First-principles data

hydroxylated monoclinic ZrO2 (001) with a bridging OH density of 7.5 nm⁻², reaction O-H* + InMe3 → O-InMe2* + CH4 (first ligand exchange), 1.07 nm² cell by r2SCAN+rVV10 → TS bond length of the new H-C bond 1.39 Å, TS bond length of the new In-O bond 3.14 Å, saddle-point distance R(O···H) of the bond broken in the reaction 1.24 Å, saddle-point distance R(In···C) of the bond broken in the reaction 2.44 Å, lower limit of the transition-state imaginary vibrational frequency 1077 cm-1
pristine Ru(0001), band of the rock of CH3 bonded to N (mixed with the antisymmetric N-C stretch of CH3 bonded to N; the 3rd highest in wavenumber of 4 such; one mode per cell) at the reacting site after the step Ta(NMe2)5 → Ta(NMe2)4* + NMe2*, 1.0 nm² cell by r2SCAN+rVV10 (remark: not checked against measurements; the product may have lower forms) → integrated IR absorption intensity per cell, polarised along the surface normal 0.1 km/mol
tetragonal Al3Ru2 (space group #139), freestanding [100]-oriented nanowire, 0.92 nm in diameter,, 15 atoms per repeat, as Al9Ru6 by RPBE on rescaled r2SCAN geometries (remark: not checked against measurements) → excess energy with respect to bulk at 0 K 0.822 eV atom⁻¹, energy relative to bulk, normalised to the nominal surface area (T = 0 K) 2.18 J/m2
hydroxylated monoclinic HfO2(-111), with 2.3 terminal OH, 2.3 bridging OH and 2.3 H2O per nm², recoil ejection of OH from the surface, kick along the outward normal to the group OH as a whole, which has 1 O-Hf bond to the surface and whose O lies 0.56 Å below the highest atom, 1.31 nm² cell at 0 K, one trajectory after a recoil of 8.088 eV by r2SCAN molecular dynamics (remark: the fragment may still share charge with the slab where its flight was stopped) → max. OH restoring force 2.57 eV/Å, distance risen by the OH when the restoring force peaks 0.62 Å, ejection angle from the surface normal as the OH clears the surface 26 deg, E_trans,∥(OH) on clearing the surface 0.42 eV, kinetic part of the OH rovibrational energy at escape 0.05 eV, lattice kinetic energy as the departing OH clears the slab 0.39 eV
Si(001)-(2×1):H surface (termination intact outside the sites involved), band of the Si-Cl stretch of Cl bonded to Si (one mode per cell) at the reacting site before the step Cl* + H* → HCl(g) (with one atom from each of two neighbouring top atoms that aren't dimerised (SiH-Cl and SiH-H); each site atom also has an outer H), 2.4 nm² cell by r2SCAN+rVV10 → average length of the stretching bonds 2.072 Å, longitudinal interatomic force constant (Cartesian IFC) of the bond 13.7 eV/Å²
free-standing rs-GaN(110) (bulk space group Fm-3m, thickness of 12 cation layers), bare by r2SCAN+rVV10 (remark: not checked against measurements; the film's outer layers changed phase; it may have no barrier to the lower form; only metastable) → half the slab's total excess 2D stress along the 2.98 Å lattice vector (tensile positive) -14.85 N/m, surface excess stress per side of the slab, at right angles to the 2.98 Å cell axis (negative if compressive) -8.43 N/m, absolute excess shear stress per surface along the 2.98 Å lattice vector 2.13 N/m
amorphous In-Ga-Zn oxide (In:Ga:Zn = 3:1:1), Zn atom (bonded to 4 O; 3.47 Å from the defect) at interstitial H (charge +1; as a hydroxyl; nearest metals Ga at 2.4 Å, Zn at 2.4 Å, Zn at 2.7 Å, In at 3.0 Å and In at 3.2 Å) by LAK on r2SCAN geometries (remark: such values missed their lab check; a learned potential made the glass) → C_Q (e²qQ/h) of ⁶⁷Zn 14.4 MHz
CpAl(CH3CH(CH2)CH3)2 on Al/Ru-terminated RuAl(110) by detailed balance with unit sticking on optB88-vdW//rev-vdW-DF2 (remark: the same calculation in rev-vdW-DF2 missed its lab check on binding energies; an adsorbate's ring lies on the surface, and has nearly left its metal) → log10 k_des(200 °C) in s⁻¹ -13.9, log10 k_des(300 °C) in s⁻¹ -7.7, log10 k_des(400 °C) in s⁻¹ -3.4
bixbyite In2O3 (space group #206), Os-on-In substitution, charge +1, spin 1, on the In site with 6 O at a mean 2.18 Å, about Ci symmetry, nucleus: In with 6 O at 2.13 to 2.24 Å, 3.36 Å from the atom with the most spin, mean of 2 alike by HSE06 (remark: rough, as it's sensitive to the k-mesh; the isotropic part lacks core polarization) → isotropic part of the ¹¹⁵In hyperfine interaction -5.62 MHz, ¹¹⁵In dipolar hyperfine coupling T (A∥ = A_iso + 2T) 0.66 MHz
amorphous InGaZnO4 after 7.7 per nm² O-to-2 F replacements on the bare surface, recoil ejection of InF from the surface, kick along the outward normal to the group InF as a whole with ligands that it shared with its neighbours, which has 2 In-O, 3 In-F and 1 F-Zn bonds to the surface and whose In lies 1.78 Å below the highest atom, 1.16 nm² cell at 0 K, one trajectory after a recoil of 9.486 eV, the departing fragment being the kicked atoms with any ligands that hung on them, less any that have broken away by r2SCAN molecular dynamics (remark: may be off, as the trajectory didn't conserve energy well; a learned potential made the glass) → magnetic moment within the departing fragment's atomic spheres at 157.57 fs 0.00 μB, magnetic moment within the departing fragment's atomic spheres at 214.37 fs 0.00 μB, magnetic moment within the departing fragment's atomic spheres at 289.99 fs 0.00 μB
bare Pd(111) surface, surface Pd atom (bonded to 9 Pd, and to F of the adsorbate; level with the adsorbate-free surface's top heavy atom; one of 8 alike) beside reacted ClF3 (split into Cl (on Pd) and 3 × F (on Pd)), coverage 0.95 per nm² by r2SCAN+rVV10 (remark: other products may be lower) → shortest Pd–Pd bond length 2.66 Å, largest bond length d(Pd–Pd) 2.84 Å, Pd–F bond length to the adsorbate 2.20 Å
alpha-Al2O3 (space group #167), Ge-La pair (Ge_{Al}–La_{Al}), charge +2, spin 1/2, about C1 symmetry, nucleus: O with 4 Al at 1.86 to 1.98 Å, 2.57 Å from the atom with the most spin by HSE06 → atomic p spin population ρ_p (PAW sphere) 0.025 electrons
clean (11-20) surface of the 4H polytype of SiC, C atom (bonded to H and 2 C; one of 2 alike) of intact adsorbed aniline, coverage 0.93 per nm² by HSE06 ΔSCF on r2SCAN+rVV10 geometries → C 1s core-level binding energy (CLBE, from the surface's pre-adsorption vacuum level, aligned to one measured peak) 289.77 eV, C 1s core-level shift with respect to the substrate line 1.87 eV
Al(CH3)F adsorbed on Rh(100) by r2SCAN+rVV10//rev-vdW-DF2 (remark: the same calculation in rev-vdW-DF2 missed its lab check) → ΔE_form (ref. Al(s), CH4(g), HF(g), H2(g)) -3.01 eV
amorphous In-Zn oxide (In:Zn = 1:3), O atom (bonded to 1 In and 3 Zn; 2.79 Å from the defect) at interstitial H (charge +1; as a hydroxyl; nearest metals Zn at 2.3 Å, Zn at 2.5 Å, In at 2.6 Å, In at 2.9 Å and Zn at 2.9 Å) by HSE06 on r2SCAN geometries (remark: such values missed their lab check; a learned potential made the glass; includes a lasting rearrangement of the glass) → electric quadrupole coupling constant C_Q of the O-17 nucleus 2.31 MHz
amorphous In-Ga-Zn oxide (In:Ga:Zn = 2:2:1), O atom (bonded to 2 In and 1 Ga; 2.66 Å from the defect) at interstitial H (charge -1; as a hydroxyl; nearest metals In at 2.6 Å, Ga at 2.7 Å, In at 2.8 Å, Ga at 2.8 Å and In at 2.8 Å) by LAK on r2SCAN geometries (remark: such values missed their lab check; a learned potential made the glass; metals trap two of the electrons, and in HSE06 such forms are almost never as stable as charge +1; includes a lasting rearrangement of the glass) → electric quadrupole coupling constant C_Q of the O-17 nucleus -3.74 MHz